Formula, Space group, Theory, Computed bandgap [eV]
BiSbTe5, "Cm, No. 8", DD-r²SCANH, 0.68